{"compound": "lanthanum tin telluride (La2SnTe)", "space_group": "No. 166", "method": "r²SCAN+rVV10", "R(450 nm) [%]": 36, "R(550 nm) [%]": 37, "R(633 nm) [%]": 37, "R(650 nm) [%]": 37}
{"compound": "cobalt indium telluride (CoIn2Te4)", "space_group": "No. 121", "method": "r²SCAN+rVV10 shifted to the HSE06 gap", "long-wavelength refractive index": 2.99, "ε∞": 8.93, "n(589 nm)": 3.96, "long-wavelength birefringence": 0.128, "Δn at 589 nm": 0.544, "E_onset (direct absorption, α = 1/μm) [eV]": 1.78}
{"compound": "SrCoIn4", "space_group": "Cmcm", "method": "r²SCAN", "partial DOS of Sr 4d states at EF per eV and Sr atom": 0.35, "partial DOS of Co 3d states at EF per eV and Co atom": 0.86, "partial DOS of In 5s states at EF per eV and In atom": 0.056, "partial DOS of In 5p states at EF per eV and In atom": 0.29}
{"compound": "intermetallic La3Au2Sn4", "space_group": "No. 12", "method": "r²SCAN", "Au–Sn nearest-neighbor distance [Å]": 2.69, "La–Au nearest-neighbor distance [Å]": 3.14}
{"compound": "K3VMo3O13·2H2O", "space_group": "No. 12", "method": "r²SCAN", "energy offset between the first and second valence bands [eV]": 0.03}
{"compound": "Ba2GaAlTe5", "space_group": "Cmc21", "method": "r²SCAN+rVV10", "conduction-band effective mass [m_e]": 0.33}
{"compound": "Ga1 Se3 Si1", "space_group": "No. 162", "method": "r²SCAN+rVV10", "electron density-of-states effective mass [m_e]": 0.28, "effective density of states for electrons at room temperature [cm⁻³]": 3.7e+18, "CB1–CB2 separation [eV]": 0.10, "effective mass of holes [m_e]": 1.0, "hole density-of-states effective mass [m_e]": 4.7, "Nv at room temperature [cm⁻³]": 2.6e+20}
{"compound": "SrCaBiCmO6", "space_group": "No. 2", "method": "r²SCAN", "energy separation to the next valence band of the same spin [eV]": 0.01}
{"compound": "cubic nickel iodine boracite (Ni3B7O13I)", "method": "r²SCAN+U", "ΔEf [eV per atom]": -2.25}
{"compound": "BaPt(SO4)2", "space_group": "C2/m", "method": "r²SCAN", "electron occupation of the 2p subshell per oxygen atom": 4.9, "VBM-referenced center of mass of the occupied O 2p partial DOS [eV]": -4.65}
{"compound": "Br1 O2 Rb2", "space_group": "No. 12", "method": "r²SCAN+rVV10", "elastic tensor component C44 [GPa]": 9.8, "elastic tensor component C55 [GPa]": 14.3, "elastic tensor component C66 [GPa]": 5.9, "elastic tensor component C15 [GPa]": -3.0, "elastic tensor component C25 [GPa]": 3.3, "elastic tensor component C35 [GPa]": 0.8}
{"compound": "As1 Ca1 Co2 Si1", "space_group": "No. 107", "method": "r²SCAN", "ΔEf [eV per atom]": -0.58}
{"compound": "ZnV2Te2O10", "space_group": "P-1", "method": "r²SCAN", "electron occupation of the 3d subshell per zinc atom": 9.9, "VBM-referenced center of mass of the occupied Zn 3d partial DOS [eV]": -4.48, "electron occupation of the 3d subshell per vanadium atom": 2.9, "VBM-referenced center of mass of the occupied V 3d partial DOS [eV]": -3.71, "electron occupation of the 5s subshell per tellurium atom": 1.4, "VBM-referenced center of mass of the occupied Te 5s partial DOS [eV]": -8.11}
{"compound": "AgBiF4", "space_group": "I41md", "method": "r²SCAN", "energy above hull (E_hull) [meV/atom]": 92, "cohesive energy per atom [eV per atom]": 3.49, "crystal density [g/cm^3]": 5.94, "formation energy per atom including spin-orbit coupling [eV per atom]": -1.946}
{"compound": "intermetallic La7Sn3", "space_group": "No. 12", "method": "r²SCAN", "width of the hyperbolic frequency range [eV]": 0.00, "interband ε2 averaged over 800–2500 nm": 37}
{"compound": "Ca3MgO4", "space_group": "P4/mmm", "method": "r²SCAN", "energy above hull (E_hull) [meV/atom]": 90, "cohesive energy per atom [eV per atom]": 5.48, "crystal density [g/cm^3]": 3.37}
{"compound": "intermetallic BaCaAg10", "space_group": "No. 47", "method": "r²SCAN", "ε2^inter(3 eV)": 2.2, "ε2^inter(5 eV)": 4.3}
{"compound": "Nb1 O24 P6 W3", "space_group": "No. 1", "method": "r²SCAN+U", "niobium site moment [Bohr magnetons]": 0.03}
{"compound": "NiCu2Zn", "space_group": "Pmm2", "method": "r²SCAN", "Ni–Zn nearest-neighbor distance [Å]": 2.50, "shortest Cu–Cu distance [Å]": 2.51, "Cu–Zn nearest-neighbor distance [Å]": 2.51}
{"compound": "C22H24O6S2", "space_group": "No. 2", "method": "r²SCAN+rVV10", "ΔEf [eV per atom]": -0.23}
{"compound": "Ag1 Cd3 P1 S6", "space_group": "No. 9", "method": "r²SCAN", "volume [A^3/atom]": 23.3}
{"compound": "barium copper tin selenide (BaCu2SnSe4)", "space_group": "No. 23", "method": "r²SCAN+rVV10", "crystal density [g/cm^3]": 5.44, "lab value": "BaCu2SnSe4 (orthorhombic, Ama2): density = 5.555 g/cm³ (calculated from X-ray cell)"}
{"compound": "Tl2CuBr4", "space_group": "P4/mmm", "method": "r²SCAN+rVV10", "energy separation to the next valence band of the same spin [eV]": 0.17}
{"compound": "O15 S2 Sb6", "space_group": "No. 37", "method": "r²SCAN", "mean atoms-in-molecules (AIM) basin volume for Sb [Å³]": 18.8, "mean atoms-in-molecules (AIM) basin volume for O [Å³]": 14.6, "mean atoms-in-molecules (AIM) basin volume for S [Å³]": 3.6}
{"compound": "Ba6TeSe5", "space_group": "C2/m", "method": "r²SCAN+rVV10 shifted to the HSE06 gap", "long-wavelength refractive index": 2.22, "ε∞": 4.91, "n(589 nm)": 2.36, "long-wavelength birefringence": 0.001, "Δn at 589 nm": 0.001, "νd": 9.4}
{"compound": "intermetallic NbCuAl", "space_group": "No. 38", "method": "r²SCAN", "Bader partial charge averaged over Nb sites [e]": 0.60, "Bader partial charge averaged over Cu sites [e]": -1.19, "Bader partial charge averaged over Al sites [e]": 0.66}
{"compound": "intermetallic SrCaAu4", "space_group": "No. 71", "method": "r²SCAN", "volume-normalized absorption cross section of a small nanosphere in water (400–700 nm) [μm²/μm³]": 23, "volume-normalized absorption cross section of a small nanosphere in water (700–1350 nm) [μm²/μm³]": 13}
{"compound": "monoclinic Li2Mn(SO4)2", "method": "r²SCAN+U", "energy separation to the next valence band of the same spin [eV]": 0.13}
{"compound": "barium lanthanum oxide (Ba2La2O5)", "space_group": "No. 62", "method": "HSE", "calculated smallest direct gap [eV]": 3.92, "calculated band gap with SOC [eV]": 3.82}
{"compound": "cesium silver palladium bromide (Cs2AgPdBr5)", "space_group": "No. 123", "method": "HSE", "calculated smallest direct gap [eV]": 1.92, "calculated band gap with SOC [eV]": 1.04}
{"compound": "magnesium indium silicide (Mg2InSi)", "space_group": "No. 11", "method": "r²SCAN", "ΔEf [eV per atom]": -0.02}
{"compound": "As1 P2 S3 Y6", "space_group": "No. 12", "method": "r²SCAN", "mean atoms-in-molecules (AIM) basin volume for Y [Å³]": 15.2, "mean atoms-in-molecules (AIM) basin volume for As [Å³]": 31.6, "mean atoms-in-molecules (AIM) basin volume for P [Å³]": 30.1, "mean atoms-in-molecules (AIM) basin volume for S [Å³]": 28.3}